Simulation summary

[MACE-MPA-0 (machine-learned potential)] LuY3Ag2 [P4/mmm]: shear modulus (Hill average) = 25.11 GPa, Young's modulus (Hill average) = 63.54 GPa, elastic constant C11 = 81.48 GPa, elastic constant C12 = 26.58 GPa, elastic constant C13 = 34.68 GPa, elastic constant C33 = 54.98 GPa
[rVV10] Ni2PdGe [P4/mmm]: volume = 13.1 Å³ per atom
[DFT (PBEsol)] TaRuAs (tantalum ruthenium arsenide) [F4̄3m]: bulk modulus = 210 GPa
[MACE-MPA-0 (machine-learned potential)] InB₃P₂As₂ [Amm2]: energy of formation = 0.17 eV per atom